amorphous InGaZnO₄, O atom (bonded to 1 In and 3 Zn; 2.70 Å from the defect) at interstitial H (charge -1; as H on metal; nearest metals Zn at 1.7 Å, In at 1.9 Å, Zn at 2.6 Å, Zn at 3.4 Å and Ga at 3.4 Å); LAK on r2SCAN geometries (remark: such values missed their lab check; a learned potential made the glass; usually not the lowest form at this charge); nuclear quadrupole coupling constant C_Q of ¹⁷O 1.30 MHz
the first transition state in the aqueous cleavage of the Si-O bond of SiH(OSiH3)2-OSiH3 (a cluster model of hydrogen silsesquioxane) by HF with H3O⁺, 3 further explicit waters, etchant at 1 mol/L, its parts already together, associative path; at this point: Si-F forms and 3 H transfers; ωB97M-V/SMD//B3LYP-D4; Wiberg bond index of the Si–O bond to the leaving group 0.73; q_IAO(central Si) 1.65 e; IAO partial charge of the leaving oxygen atom -1.01 e; Si-F Wiberg bond order (forming bond) 0.21
Mn at the (112̄3)[11̄00] symmetric tilt boundary in hexagonal close-packed Ru, substituting for Ru, 1.21 solute atoms per nm²; DFT (r2SCAN); minimum Mn-Ru distance 2.67 Å; Bader charge of the Mn solute 0.77 e; solute-induced expansion normal to the boundary (relative to the clean boundary) 0.00 Å; magnetic moment of the Mn solute 3.68 Bohr magnetons
hydroxylated monoclinic HfO2(001), with 7.6 bridging OH per nm², reaction O-Hf(NEtMe)3* + H2O → O-Hf(NEtMe)2(OH)* + HNEtMe (co-reactant's ligand exchange; following O-H* + Hf(NEtMe)4 → O-Hf(NEtMe)3* + HNEtMe; the grafted Hf is bonded to two O and one OH of the surface), 1.06 nm² cell; RPBE//r2SCAN+rVV10 (remark: not checked against measurements); energy of adsorption before reaction, with negative values for bound states -0.26 eV; reaction energy with both reactants and products at infinite separation -0.76 eV; ΔE_rxn from the separated reactants to the separated products, at the most favourable site found -2.13 eV; E_rxn with the gaseous product still adsorbed, relative to the separated reactants 0.08 eV; desorption energy of the volatile product -0.84 eV
Mo (Im3̄m, no. 229), free-standing 2.9 nm thick (110) film, 13 atomic layers; RPBE on rescaled r2SCAN geometries (remark: this method missed its lab check on elements' work functions); WF 4.39 eV
inward migration of atomic carbon at the (111) surface of iridium, 1.7 C atoms/nm², from its most stable site up to 2.15 Å deep to that 2.15 to 4.3 Å deep; rev-vdW-DF2; overall activation energy (no ZPE) 2.98 eV; zero-point energy (ZPE) contribution to the activation barrier 0.02 eV; pre-exp. factor (300 °C) 5.8e+12 s⁻¹
magnesium- and tantalum-codoped wurtzite AlN, with 4.17% and 2.08% of cation sites occupied, respectively, stress-free, one quasi-random Al45Mg2TaN48 cell, lowest unconstrained path found for polarization reversal in 48 formula units; HSE06 on r2SCAN+rVV10 geometries (remark: not checked against measurements); ΔE_sw (switching barrier) 85.5 meV per formula unit
4-layer stack of GaSe in AbbA BccB AbbA BccB stacking, sites lettered from the bottom, anions in capitals; optB86b-vdW (remark: not checked against measurements); calculated VBM–CBM gap 1.11 eV
Pd + Hg system (two neutral atoms in free space), lowest electronic state found, classical scattering by the repulsive part of the potential, by centre-of-mass energy; scalar-relativistic ωB97M-V (remark: not checked against measurements); transport cross-section σ_tr at E = 100 eV 5.67 Å²; transport cross-section σ_tr at E = 300 eV 3.68 Å²; transport cross-section σ_tr at E = 1000 eV 2.11 Å²; transport cross-section σ_tr at E = 3000 eV 1.19 Å²
Langmuir–Hinshelwood step WO₂Cl₂* + SiH₃* → WO₂Cl* + SiH₃Cl* on W(110); harmonic transition-state theory on r2SCAN+rVV10//rev-vdW-DF2 (remark: the same calculation in rev-vdW-DF2 missed its lab check on barriers); log10 of the backward rate constant in site⁻¹ s⁻¹ at 300 °C and unit coverages 2.6
amorphous oxide of In and Zn in the atomic ratio 1:3, Zn atom (with a share of the trapped electrons; neighbours O at 1.96, 2.00 and 2.15 Å; nearest metal Zn at 2.60 Å; 1.76 Å from the defect) at an O vacancy holding one H (charge -1; as H on metal; the missing O was bonded to 1 In and 3 Zn; nearest metals Zn at 1.5 Å, Zn at 1.8 Å, In at 2.0 Å, Zn at 2.5 Å and Zn at 3.1 Å); LAK ΔSCF on r2SCAN geometries (remark: not checked against measurements; a learned potential made the glass; it may ionize in a larger cell; metals trap two of the electrons, and in HSE06 such forms are almost never as stable as charge +1; without the cell's charged background, about 0.2 eV higher per unit of positive charge); ΔE_B(Zn 2p) with respect to the pristine-film Zn average 0.12 eV
Ta(CH₃)₂Cl₂ adspecies on the Si termination of TaSi₂(101̄2); rev-vdW-DF2 (remark: the surface itself rearranges; some starts fell apart, so it may be short-lived); d(Ta–H) in the adsorbate 2.14 Å; longest intra-adsorbate Ta-Cl bond length 2.76 Å
crystalline SiO₂ in the α-cristobalite form, (101) face, with 4.9 F atoms/nm², ligand transfer F* + Zn(CH3)2 → CH3* + ZnF(CH3), which hands CH3 to a top Si atom (originally bonded to 3 O and 1 F), 1.63 nm² cell; transition-state theory on HSE06-D3(BJ)//r2SCAN+rVV10 (remark: r2SCAN+rVV10 missed its lab check on barriers); log10 of the gas-surface reaction rate per open site in s⁻¹ at 1 Torr and 150 °C, gas phase as the initial state -10.5; log10 of the gas-surface reaction rate per open site in s⁻¹ at 1 Torr and 250 °C, gas phase as the initial state -8.3; log10 of the gas-surface reaction rate per open site in s⁻¹ at 1 Torr and 350 °C, gas phase as the initial state -6.8; log10 of the unimolecular rate constant in s⁻¹ at 150 °C, adsorbed state to transition state -3.5; log10 of the unimolecular rate constant in s⁻¹ at 250 °C, adsorbed state to transition state -0.6; log10 of the unimolecular rate constant in s⁻¹ at 350 °C, adsorbed state to transition state 1.3
Si-terminated HfSi(210) (lattice constants b < c < a) with adsorbed SiHCl; rev-vdW-DF2 (remark: this method missed its lab check); formation energy w.r.t. SiH₄(g) + HCl(g) + H₂(g) -1.82 eV
AlCl₃ on 4H-SiC(0001) terminated by one OH group per surface Si atom, coverage 1.02 per nm², intact; RPA@PBEsol//r2SCAN+rVV10 (remark: not checked against measurements; an idealized termination; counts from the monomer, though the vapour can be largely dimers); adsorption energy, defined as E(adsorbate/surface) − E(surface) − E(free adsorbate) -1.37 eV
Lu + W system (two neutral atoms in free space), lowest electronic state found, positive if the W end is positive; scalar-relativistic r2SCAN; dipole moment at a separation of 0.4 Å -0.82 D; dipole moment at a separation of 0.45 Å 0.84 D; dipole moment at a separation of 0.5 Å -0.73 D; dipole moment at a separation of 0.6 Å 0.15 D; dipole moment at a separation of 0.7 Å 0.27 D; dipole moment at a separation of 0.8 Å 0.31 D
otherwise H-covered Si(110), reaction SiCl3* + H* → SiCl2* + HCl(g) (elimination from an adsorbed fragment; the group's Cl leaves with the other site's H, and its Si atom bonds to that site) at two bonded surface atoms (Ge-SiCl3 and Ge-H), 1.25 nm² cell; transition-state theory on HSE06-D3(BJ)//r2SCAN+rVV10 with a CCSD(T) cluster correction (remark: not checked against measurements; the saddle may be that of another motion); decimal log of the per-second rate constant for surmounting the reaction barrier at 400 °C -6.7; decimal log of the per-second rate constant for surmounting the reaction barrier at 600 °C -1.9; decimal log of the per-second rate constant for surmounting the reaction barrier at 800 °C 1.2; decimal log of the per-second rate constant for surmounting the reaction barrier at 1000 °C 3.3
[SnF₅(OH)]²⁻ dissolved in water, octahedral, singlet; B3LYP-D4/C-PCM with no outer waters; minimum bond length r_min(Sn–F) 2.016 Å; maximum Sn–F bond length 2.024 Å; r(Sn-OH) 2.031 Å
an extra Co atom in hydrogenated amorphous silicon carbide (SiC:H) with 42% H, charge 0, mean over cells' lowest sites; HSE06 on r2SCAN geometries (remark: not checked against measurements; the glass is a bond-switching model; the glass settled further in some cells); solution energy relative to an isolated Co atom -1.79 eV
Ni1 Si2, open step along [11-2] on the (111) surface, fluorite structure, unreconstructed, terrace ending in a whole Si-Ni-Si layer, one layer high, from the vicinal (021) surface with terraces 3.8 Å wide, third lowest-energy edge termination in PBEsol at midway chemical potentials, whose least coordinated atom is Si with 4 neighbours, stoichiometric; LDA on rescaled PBEsol geometries (remark: such dipoles came out smaller than the few measured ones); step dipole moment per repeat unit (positive when it reduces the work function) -0.294 D
Al_ad on Ca-terminated C15-Al₂Ca(311), ideal cut, lowest-energy termination; r2SCAN + transition-state theory with r2SCAN vibrations (remark: this method missed its lab check on pure metals' adatoms; this ideal face wouldn't be stable in equilibrium); base-10 logarithm of the defect diffusion coefficient (cm²/s) parallel to [01̄1] at 300 °C -9.0
α-Al2O3 (R-3c), S on O's site, net spin 1 μB at charge +1 and 0 μB at charge 0; DFT (r2SCAN) (remark: one charge is never the lowest (negative U)); mass-weighted atomic displacement between the relaxed +1 and 0 charge states 1.22 amu^½ Å; peak atomic displacement for the +1/0 charge-state pair 0.13 Å
the gas-phase dissociative ionization e⁻ + SnHMe2 → SnHMe⁺ (rearranged) + CH3 + 2 e⁻; PBE0-D3(BJ)//ωB97X-D3(BJ) (remark: not checked against measurements); thermochemical threshold E_th(0 K) 8.90 eV
wurtzite ZnO (P6₃mc, no. 186), Se(O), charge +1, spin 1/2, about C1 symmetry, nucleus: Zn with 3 O at 1.93 to 1.95 Å and 1 Se at 2.39 Å, 2.39 Å from the atom with the most spin; r2SCAN on HSE06 geometries; C_Q(⁶⁷Zn) 27.8 MHz; integrated spin magnetization in the atom's Voronoi volume 0.026 electrons